Relaxed structures from a DFT study of these cases:
- a Si dangling bond (backed by one Ge, one O and one Si) with added Cl near the interface of HfO2/SiO2 on Si0.5Ge0.5(001) strained to Si
- a Si dangling bond (backed by one Ge, one O and one Si) near the interface of HfO2/SiO2 on Si0.5Ge0.5(001) strained to Si

They can include metastable forms and reference structures, such as a clean host or a free molecule. Learned potentials proposed many of the starting structures, and made any amorphous part.

A periodic cell (ClGe40H3Hf33O130Si82), relaxed in r2SCAN:
289
Lattice="10.8885 0 0 0 10.8885 0 1.0953 -0.3708 38.3968" pbc="T T T"
O 2.854 2.734 0
O 8.296 8.12 0.053
Si 9.451 9.26 0.145
Si 4.033 3.855 0.165
Si 4.003 9.347 0.249
Si 1.597 1.732 0.252
Si 7.217 6.944 0.34
Si 1.909 6.984 0.267
Si 7.5 1.814 0.43
Si 9.133 3.613 0.448
Si 2.832 0.074 1.465
Si 5.647 2.738 1.537
Si 0.172 8.081 1.456
Ge 5.598 8.175 1.542
Si 8.465 0.031 1.57
Si 3.007 5.45 1.597
Ge 0.078 2.768 1.681
Si 8.307 5.398 1.689
Si 4.252 1.359 2.897
Ge 1.541 9.495 2.873
Ge 7.003 9.583 2.94
Ge 1.542 4.163 2.999
Ge 4.3 6.808 3.042
Si 9.744 6.774 2.959
Ge 9.745 1.295 3.112
Ge 6.924 4.073 3.067
Si 5.574 0.006 4.342
Si 2.913 2.713 4.31
Si 8.368 8.156 4.305
Si 8.354 2.717 4.42
Si 0.161 5.47 4.418
Si 2.914 8.207 4.359
Ge 0.257 10.816 4.449
Ge 5.627 5.459 4.506
Ge 6.973 1.339 5.76
Ge 1.609 1.387 5.81
Ge 4.184 4.063 5.805
Si 9.713 4.079 5.798
Ge 1.564 6.829 5.764
Ge 7.054 6.859 5.832
Si 4.265 9.536 5.778
Ge 9.671 9.485 5.792
Si 2.948 0.002 7.199
Si 8.351 0.009 7.173
Ge 5.614 2.717 7.191
Si 11.054 2.716 7.19
Si 8.388 5.435 7.202
Si 2.897 5.484 7.197
Ge 11.067 8.146 7.218
Si 5.608 8.184 7.196
Ge 4.264 1.366 8.639
Si 9.692 1.351 8.571
Ge 1.55 4.098 8.575
Ge 6.993 4.099 8.606
Si 4.268 6.802 8.585
Ge 1.562 9.546 8.607
Ge 7.019 9.529 8.586
Ge 9.693 6.791 8.653
Ge 5.678 0.014 10.04
Si 11.001 -0.025 9.968
Si 8.342 2.689 9.974
Si 2.944 2.799 9.997
Si 5.594 5.444 9.996
Si 2.943 8.163 9.977
Si 8.355 8.189 10.036
Ge 11.08 5.426 10.062
Ge 1.545 1.363 11.24
Ge 9.623 4.058 11.413
Ge 1.59 6.846 11.428
Ge 6.971 6.798 11.393
Ge 4.298 9.507 11.411
Si 9.684 9.535 11.447
Ge 7.036 1.383 11.502
Si 4.298 4.11 11.45
Si 2.924 0.079 12.646
Ge 11.047 2.633 12.71
Si 2.975 5.506 12.823
Si 8.302 5.459 12.821
Si 11.057 8.183 12.805
Si 8.339 -0.056 12.917
Si 5.624 2.741 12.88
Ge 5.668 8.165 12.911
Ge 1.552 4.069 14.018
Ge 1.617 9.604 14.043
Si 4.244 1.308 14.155
Si 9.695 6.814 14.165
Ge 9.745 1.281 14.261
Ge 6.965 4.115 14.32
Ge 4.207 6.873 14.379
Ge 7.032 9.517 14.477
Si 2.642 2.507 15.373
Si 10.9 5.217 15.351
Si 0.547 0.188 15.521
Si 8.704 2.973 15.5
Si 3.268 8.787 15.534
Si 5.056 10.435 15.517
Si 5.842 5.768 15.656
Si 8.262 7.828 15.768
O 1.569 1.398 15.922
O 9.818 4.103 15.953
O 7.057 6.775 16.079
H 0.765 5.867 16.446
O 3.105 3.299 16.717
O 8.177 2.207 16.84
H 5.295 0.029 16.908
O 11.214 10.272 16.934
O 2.504 8.684 17.011
O 5.124 5.425 17.074
O 8.956 8.061 17.247
Si 1.303 9.369 17.885
O 6.51 3.578 18.237
Si 7.884 2.729 18.344
Si 2.623 3.363 18.264
O 10.06 5.899 18.322
O 1.1 3.968 18.374
Si 5.331 4.658 18.47
Si 9.817 7.49 18.513
O 11.253 8.233 18.551
O 9.265 3.459 18.823
O 2.704 1.878 18.875
O 3.847 4.193 18.963
Si 10.542 4.483 18.968
O 1.983 10.248 19.059
O 7.465 1.515 19.299
O 5.951 5.592 19.638
Si 2.1 0.765 19.862
O 9.03 7.747 19.94
O 0.604 1.301 20.226
O 6.699 10.084 20.311
O 10.776 4.73 20.539
Si 7.564 0.559 20.584
O 9.163 0.277 20.755
Si 6.423 5.202 21.141
O 2.972 0.604 21.206
Si 10.42 1.051 21.384
O 7.871 4.545 21.392
Si 9.236 8.005 21.535
Hf 6.036 8.815 21.646
O 5.327 4.164 21.776
O 6.425 6.676 21.841
O 10.413 8.962 21.888
O 7.116 1.222 21.979
O 3.297 5.772 21.989
Hf 9.759 4.481 22.149
O 10.062 2.434 22.229
O 4.182 8.248 22.198
O 9.36 6.595 22.391
O 7.903 8.588 22.373
O 2.889 3.159 22.501
Si 3.929 4.38 22.525
O 1.587 7.706 22.475
O 11.065 0.291 22.664
Si 3.053 7.2 22.692
O 5.429 10.295 22.906
Hf 3.187 1.05 23.121
Hf 0.727 9.246 23.441
O 11.331 4.831 23.467
O 2.617 9.969 23.612
Hf 7.626 6.658 23.657
Hf 6.617 0.866 23.868
O 4.943 1.977 23.913
O 1.623 1.826 24.056
O 6.511 5.03 24.142
O 3.878 4.619 24.18
Hf 10.469 1.553 24.287
O 8.444 1.999 24.334
O 8.899 4.884 24.271
O 3.387 7.227 24.368
O 5.92 7.639 24.358
Hf 1.882 3.842 24.497
Hf 4.474 9.212 24.453
O 11.501 7.844 24.981
Hf 10.469 6.048 25.058
O 8.773 7.473 25.11
O 10.672 10.614 25.059
O 6.254 10.165 25.223
Hf 7.541 3.626 25.335
Hf 5.08 5.945 25.306
O 3.751 0.355 25.379
O 11.037 3.091 25.582
O 1.42 5.497 25.788
O 6.619 1.69 25.875
Hf 4.582 2.218 26.049
O 2.754 3.025 26.221
O 5.626 4.032 26.252
Hf 2.193 7.335 26.331
O 3.753 8.79 26.354
O 6.739 6.292 26.644
O 3.799 6.045 26.828
O 8.638 9.788 26.847
O 9.83 6.014 26.931
Hf 6.852 -0.23 27.09
Hf 8.337 7.606 27.107
Hf 10.558 10.435 27.114
O 1.493 0.791 27.171
O 8.036 3.777 27.226
O 1.319 9.136 27.191
Hf 3.057 10.49 27.228
O 9.963 1.469 27.355
Hf 0.978 2.731 27.481
O 4.73 0.903 27.675
O 6.535 8.83 27.888
Hf 6.549 4.934 28.213
O 10.013 7.967 28.34
O 1.979 6.919 28.391
O 7.306 1.151 28.518
O 10.43 3.932 28.522
O 2.283 3.811 28.637
Hf 8.916 2.515 28.697
O 4.945 3.681 28.773
Hf 3.417 5.492 28.811
O 8.063 6.192 28.867
Hf 9.996 5.875 29.073
O 5.264 6.404 29.169
O 2.813 9.733 29.189
O 10.661 10.352 29.198
Hf 0.874 8.531 29.302
Hf 5.638 1.898 29.53
O 0.97 1.886 29.663
O 7.339 3.491 29.723
Hf 5.805 8.341 29.721
O 5.45 10.498 29.983
O 3.771 1.522 30.219
O 11.107 6.961 30.437
Hf 2.402 2.989 30.517
O 9.324 1.906 30.591
O 2.948 5.138 30.698
O 7.42 8.214 30.699
Hf 3.647 10.374 30.845
Hf 10.943 0.512 30.905
O 9.575 4.695 31.047
O 4.446 8.487 31.224
O 0.964 9.383 31.21
O 5.888 2.533 31.56
Hf 7.969 3.27 31.712
O 1.99 0.877 31.92
O 1.096 3.715 31.957
Si 10.618 4.53 32.261
Si 7.749 8.423 32.268
O 3.538 3.404 32.386
O 7.111 4.954 32.392
O 9.212 7.865 32.531
Hf 11.204 7.895 32.469
O 9.921 0.112 32.591
O 2.433 7.241 32.591
O 7.501 9.973 32.632
Si 4.869 2.63 32.836
Hf 2.554 5.212 32.773
O 7.845 1.728 32.936
O 11.275 5.838 32.933
O 3.254 9.861 33.027
O 6.541 7.611 33.089
Si 8.447 0.269 33.235
O 4.303 1.145 33.209
Si 2.791 0.501 33.31
O 4.758 5.968 33.264
Hf 4.09 7.977 33.309
O 9.802 3.607 33.357
Si 6.409 5.958 33.412
O 5.465 3.36 34.168
O 11.227 8.734 34.268
O 1.957 0.804 34.621
O 2.46 5.195 34.735
O 7.215 5.845 34.827
O 8.307 0.099 34.858
Si 10.027 3.464 35.02
O 3.431 7.603 35.153
O 11.548 2.909 35.374
O 8.829 2.548 35.551
O 3.523 2.559 35.649
O 9.692 4.947 35.552
O 9.276 7.487 35.573
Si 1.991 1.979 35.747
Si 5.148 2.834 35.697
Si 10.78 8.145 35.695
O 6.253 1.631 35.826
Si 8.523 6.067 35.777
Si 2.453 6.439 35.766
Si 7.856 1.28 35.864
O 11.836 6.973 36.053
Cl 5.899 9.52 36.819
O 5.457 3.823 36.963
O 10.845 9.212 36.953
O 1.886 1.272 37.202
O 2.858 5.849 37.232
O 7.927 5.937 37.284
O 8.216 0.827 37.36
H 10.695 3.659 37.508
O 3.947 7.895 38.283

A periodic cell (ClGe40H3Hf33O130Si82), relaxed in HSE06:
289
Lattice="10.8885 0 0 0 10.8885 0 1.0953 -0.3708 38.3968" pbc="T T T"
O 2.857 2.72 0.022
O 8.3 8.111 0.075
Si 4.031 3.841 0.175
Si 9.453 9.25 0.155
Si 1.6 1.72 0.263
Si 7.217 6.941 0.348
Si 1.908 6.984 0.271
Si 3.997 9.349 0.265
Si 7.494 1.807 0.446
Si 9.121 3.603 0.466
Si 2.83 0.072 1.482
Si 0.171 8.073 1.464
Ge 5.596 8.172 1.547
Si 8.463 0.022 1.575
Si 5.642 2.73 1.55
Si 3.003 5.444 1.595
Ge 0.074 2.761 1.684
Si 8.303 5.393 1.698
Si 4.249 1.354 2.908
Ge 1.537 9.488 2.88
Ge 7 9.578 2.945
Ge 1.538 4.159 2.999
Ge 4.296 6.801 3.042
Si 9.742 6.766 2.963
Ge 9.743 1.288 3.115
Ge 6.92 4.068 3.074
Si 5.571 0 4.346
Si 2.909 2.709 4.311
Si 8.366 8.149 4.305
Si 8.353 2.713 4.42
Si 0.157 5.463 4.42
Si 2.913 8.203 4.36
Ge 5.622 5.455 4.51
Ge 0.255 10.809 4.454
Ge 6.971 1.334 5.759
Ge 1.605 1.383 5.812
Ge 4.177 4.059 5.807
Si 9.711 4.074 5.798
Ge 1.562 6.824 5.762
Ge 7.053 6.854 5.834
Si 4.262 9.531 5.778
Ge 9.665 9.479 5.793
Si 2.947 -0.003 7.197
Si 8.348 0.007 7.172
Ge 5.611 2.713 7.188
Si 11.049 2.712 7.189
Si 8.387 5.43 7.201
Si 2.893 5.482 7.197
Ge 11.064 8.141 7.216
Si 5.604 8.18 7.194
Si 9.689 1.347 8.567
Ge 4.261 1.363 8.637
Ge 1.546 4.095 8.572
Ge 6.99 4.094 8.603
Si 4.265 6.799 8.582
Ge 1.56 9.542 8.604
Ge 7.016 9.527 8.583
Ge 9.691 6.786 8.652
Ge 5.676 0.012 10.037
Si 10.997 -0.029 9.96
Si 8.34 2.684 9.969
Si 2.942 2.799 9.992
Si 5.59 5.441 9.989
Si 2.943 8.161 9.973
Si 8.353 8.187 10.031
Ge 11.079 5.422 10.06
Ge 1.542 1.36 11.23
Si 4.295 4.109 11.443
Ge 9.619 4.055 11.409
Ge 1.59 6.845 11.424
Ge 6.966 6.797 11.383
Ge 4.297 9.504 11.408
Si 9.682 9.533 11.438
Ge 7.034 1.381 11.499
Si 2.923 0.08 12.637
Ge 11.043 2.626 12.702
Si 2.979 5.507 12.816
Si 8.298 5.46 12.809
Si 11.052 8.182 12.795
Si 8.338 -0.062 12.908
Si 5.617 2.741 12.87
Ge 5.668 8.162 12.905
Ge 1.552 4.069 14.003
Ge 1.616 9.602 14.03
Si 4.24 1.307 14.145
Si 9.688 6.815 14.151
Ge 9.742 1.276 14.254
Ge 6.961 4.118 14.303
Ge 4.208 6.873 14.376
Ge 7.032 9.512 14.467
Si 10.892 5.215 15.329
Si 2.639 2.507 15.362
Si 0.549 0.188 15.509
Si 8.697 2.974 15.482
Si 3.27 8.79 15.519
Si 5.056 10.434 15.498
Si 5.849 5.769 15.651
Si 8.263 7.826 15.762
O 1.566 1.399 15.901
O 9.809 4.105 15.922
O 7.061 6.774 16.07
H 0.747 5.861 16.431
O 3.092 3.296 16.709
O 8.165 2.22 16.825
H 5.297 0.024 16.889
O 11.224 10.276 16.923
O 2.513 8.693 16.998
O 5.141 5.413 17.068
O 8.961 8.06 17.238
Si 1.314 9.376 17.871
O 6.5 3.561 18.25
Si 7.884 2.73 18.332
Si 2.615 3.369 18.253
O 10.073 5.912 18.321
O 1.099 3.98 18.369
Si 5.331 4.65 18.466
Si 9.827 7.5 18.503
O 11.261 8.243 18.533
O 9.259 3.477 18.797
O 2.689 1.889 18.871
O 3.843 4.195 18.946
Si 10.54 4.49 18.96
O 1.993 10.254 19.044
O 7.493 1.508 19.285
O 5.948 5.581 19.636
Si 2.095 0.768 19.851
O 9.05 7.76 19.933
O 0.596 1.283 20.221
O 6.698 10.089 20.299
O 10.759 4.718 20.531
Si 7.564 0.558 20.575
O 9.158 0.272 20.766
Si 6.412 5.201 21.141
O 2.968 0.617 21.194
Si 10.418 1.046 21.383
O 7.856 4.548 21.404
Si 9.236 8.001 21.531
Hf 6.033 8.813 21.627
O 5.314 4.174 21.778
O 6.412 6.676 21.834
O 10.402 8.954 21.918
O 7.107 1.222 21.964
O 3.289 5.782 21.998
Hf 9.75 4.48 22.146
O 10.063 2.429 22.225
O 4.187 8.252 22.2
O 9.351 6.588 22.378
O 7.894 8.574 22.354
O 2.884 3.174 22.509
Si 3.921 4.393 22.531
O 1.594 7.723 22.477
O 11.064 0.291 22.663
Si 3.055 7.212 22.697
O 5.451 10.279 22.905
Hf 3.172 1.06 23.108
Hf 0.732 9.254 23.448
O 11.311 4.825 23.471
Hf 7.619 6.659 23.648
O 2.627 9.981 23.606
Hf 6.615 0.869 23.855
O 4.929 1.961 23.902
O 1.615 1.839 24.044
O 3.874 4.628 24.182
O 6.508 5.036 24.151
Hf 10.469 1.563 24.279
O 8.44 2.007 24.329
O 8.891 4.889 24.267
O 3.388 7.238 24.368
O 5.919 7.635 24.366
Hf 1.876 3.851 24.501
Hf 4.479 9.218 24.453
O 11.498 7.851 24.983
Hf 10.462 6.054 25.054
O 8.767 7.464 25.105
O 10.674 10.631 25.061
O 6.254 10.178 25.224
Hf 7.534 3.632 25.339
Hf 5.081 5.945 25.314
O 3.747 0.355 25.389
O 11.04 3.088 25.584
O 1.413 5.507 25.778
O 6.611 1.701 25.855
Hf 4.575 2.213 26.034
O 2.749 3.026 26.215
O 5.621 4.033 26.256
Hf 2.192 7.34 26.333
O 3.745 8.797 26.35
O 6.736 6.293 26.652
O 3.792 6.053 26.83
O 8.644 9.79 26.846
O 9.826 6.021 26.929
Hf 6.86 -0.225 27.086
Hf 8.34 7.604 27.107
Hf 10.564 10.447 27.114
O 1.495 0.793 27.18
O 8.024 3.778 27.232
O 1.319 9.142 27.196
Hf 3.057 10.492 27.236
O 9.969 1.477 27.367
Hf 0.977 2.732 27.485
O 4.731 0.917 27.671
O 6.546 8.842 27.892
Hf 6.55 4.942 28.221
O 10.015 7.958 28.342
O 1.977 6.922 28.388
O 7.301 1.162 28.509
O 10.427 3.937 28.522
O 2.284 3.81 28.639
Hf 8.913 2.522 28.701
O 4.95 3.699 28.792
Hf 3.418 5.494 28.812
O 8.065 6.198 28.867
Hf 9.998 5.882 29.07
O 5.258 6.418 29.169
O 2.814 9.734 29.197
O 10.664 10.35 29.194
Hf 0.873 8.533 29.301
Hf 5.637 1.904 29.529
O 0.97 1.891 29.676
O 7.34 3.49 29.731
Hf 5.811 8.353 29.724
O 5.447 10.502 29.973
O 3.775 1.527 30.222
O 11.105 6.963 30.436
Hf 2.404 2.994 30.52
O 9.316 1.899 30.587
O 2.94 5.134 30.695
O 7.422 8.233 30.707
Hf 3.652 10.383 30.848
Hf 10.939 0.51 30.903
O 9.585 4.678 31.068
O 4.459 8.504 31.231
O 0.95 9.381 31.209
O 5.897 2.524 31.569
Hf 7.973 3.268 31.72
O 1.993 0.868 31.921
O 1.11 3.715 31.971
Si 10.632 4.522 32.277
Si 7.76 8.43 32.272
O 3.552 3.413 32.378
O 7.118 4.948 32.41
O 9.22 7.87 32.526
Hf 11.207 7.891 32.471
O 9.927 0.118 32.594
O 2.445 7.243 32.591
O 7.514 9.974 32.649
Si 4.871 2.628 32.837
Hf 2.564 5.216 32.774
O 7.861 1.73 32.944
O 11.29 5.836 32.927
O 3.262 9.866 33.027
O 6.557 7.612 33.091
Si 8.46 0.273 33.245
O 4.296 1.149 33.205
Si 2.79 0.5 33.312
O 4.776 5.98 33.272
Hf 4.1 7.98 33.311
O 9.831 3.605 33.383
Si 6.424 5.963 33.421
O 5.457 3.35 34.176
O 11.224 8.723 34.274
O 1.959 0.806 34.621
O 2.472 5.21 34.735
O 7.23 5.853 34.834
O 8.321 0.103 34.867
Si 10.046 3.459 35.043
O 3.443 7.612 35.152
O 11.562 2.904 35.406
O 8.85 2.539 35.565
O 9.695 4.937 35.574
O 9.291 7.476 35.588
O 3.531 2.541 35.663
Si 5.153 2.821 35.704
Si 10.79 8.14 35.704
O 6.268 1.63 35.822
Si 2.001 1.965 35.761
Si 8.532 6.062 35.79
Si 2.469 6.449 35.766
Si 7.869 1.28 35.872
O 11.855 6.981 36.058
Cl 5.875 9.533 36.839
O 5.458 3.8 36.976
O 10.847 9.2 36.966
O 1.903 1.248 37.209
O 2.873 5.864 37.231
O 7.929 5.939 37.292
O 8.211 0.833 37.371
H 10.671 3.647 37.523
O 3.936 7.904 38.31
